First-principles data

* monoclinic ordered InSe0.25S0.75 (Cm, no. 8), (100) in-plane biaxial strain of +1%: PET-OMAD-S+D3(BJ) (machine-learned potential) lowest Γ-point phonon frequency excluding acoustic modes (imaginary reported as negative) 46.88 cm⁻¹
* InAl3PSb3 (R3m): LDA lowest Γ-point phonon frequency excluding acoustic modes (imaginary reported as negative) 55.27 cm⁻¹
* orthorhombic BiSbO3 (Pna21, no. 33): r²SCAN lowest Γ-point phonon frequency excluding acoustic modes (imaginary reported as negative) 34.28 cm⁻¹, mean clamped-ion dielectric constant 4.940, long-wavelength refractive index n∞ averaged over polarisation directions 2.223
* tetragonal ScPt2Zn (I4/mmm, no. 139), [100] axis strained uniaxially by -1.5%: r²SCAN lowest Γ-point phonon frequency excluding acoustic modes (imaginary reported as negative) 100.9 cm⁻¹